Calculated properties

When intermetallic SrMgAgAl2 (space group Imm2, No. 44) is calculated with DFT (r2SCAN), the interband ε2 (3 eV) is 11 and the interband ε2 (5 eV) is 3.4.